Crystal	Space group	Method	Remark	Result
Hf2V3Fe	R-3m	r2SCAN	-	first-neighbor distance r(V–Fe) 2.51 Å; first-neighbor distance r(Hf–V) 2.93 Å
Na4PuO4	C2/m	r2SCAN	-	first-neighbor distance r(Pu–O) 2.18 Å; first-neighbor distance r(Na–O) 2.30 Å
AgNb2F11	Ibam	r2SCAN shifted to the HSE06 gap	-	static refractive index n(0) 1.62; electronic dielectric constant 2.61; refractive index at a wavelength of 589 nm 1.64; static electronic birefringence 0.072; birefringence (λ = 589 nm) 0.083; reciprocal dispersive power 32
GdHoH2I4	P-6m2	HSE06	4f levels left out	theoretical energy gap 3.66 eV
RhPdCu3	Cm	r2SCAN	-	reflectance at 450 nm 62 %; reflectance at 550 nm 67 %; reflectance at 633 nm 69 %; reflectance at 650 nm 70 %
NiPdO	P4/mmm	HSE06	-	theoretical energy gap 0.00 eV
BiMnO4	I41/a	HSE06	-	theoretical energy gap 2.14 eV
Pd4Al3	R-3	r2SCAN	elastically unstable	mass density 8.40 g/cm^3
Sc5Co4Si10	P4/mbm	r2SCAN	-	V_zz at the Co nucleus 2.36 ×10²¹ V/m²; electric field gradient asymmetry η at the cobalt nucleus 0.08; absolute value of eQV_zz/h at the cobalt nucleus 24.0 MHz; highest nuclear quadrupole resonance frequency of cobalt 5.14 MHz
Mn2Ni3Ge	R-3m	r2SCAN	-	shear modulus 89.1 GPa; Young's modulus of elasticity 224 GPa; Poisson's coefficient ν 0.26; mass density 7.92 g/cm^3; incompressibility K 153 GPa; Ranganathan–Ostoja-Starzewski anisotropy index 0.14
Ca7GeN6	Pbcn	r2SCAN	-	electron effective mass m_n* (density of states) 0.37 m_0; electron effective density of states (Nc) at 300 K 5.6e+18 cm⁻³; energy offset of the second conduction band from the first 0.65 eV; hole eff. mass 3.8 m_0; m_dh* 5.5 m_0; 300 K effective density of valence-band states N_V 3.3e+20 cm⁻³
C15H11I2MnN3	C2/c	r2SCAN+rVV10	-	net spin moment 0.00 μB per atom
AuScO3	Cmmm	r2SCAN	-	mean atomic volume 12.9 Å^3/atom
Y2ScPdGa3Ge2	Amm2	r2SCAN	-	electron occupation of the 4d subshell per yttrium atom 2.2; occupied Y 4d band centre relative to E_F -2.84 eV; electron occupation of the 3d subshell per scandium atom 1.8; occupied Sc 3d band centre relative to E_F -2.20 eV; electron occupation of the 4d subshell per palladium atom 9.2; occupied Pd 4d band centre relative to E_F -4.08 eV
aluminum	Pm-3n	r2SCAN	-	real dielectric function ε_1(633 nm) -58; imaginary part of the dielectric function at 633 nm 18
Y6GeSi2S3	C2/m	r2SCAN	-	elastic stiffness C46 -14.5 GPa